First-principles data

With r2SCAN+rVV10, we obtain for a B atom (bonded to 3 C, and to 3 Rh of the surface) of intact adsorbed BMe3 on clean Rh(111) (surface coverage 1.01 nm⁻²) a bond length B-C of 1.61 Å, a shortest bond length B-Rh (to the surface) of 2.52 Å, a longest bond length B-Rh (to the surface) of 2.55 Å and a height above the adsorbate-free surface's top heavy atom of 2.1 Å. Calculations on B on Si's site next to interstitial C in 4H-SiC (P63mc) (4H polytype, charge -1, Cs symmetry) with RPBE at r2SCAN's lattice yield a bond length B-C (the shortest at the defect) of 1.490 Å.